Calculated properties

Q: What does r²SCAN give for Vac(Cs)× in cesium superoxide (CsO2) (space group I4/mmm) ((001) biaxial strain ε = -2%, 24-atom cell, Cs-rich limit)?
A: The energy of formation is 4.0 eV.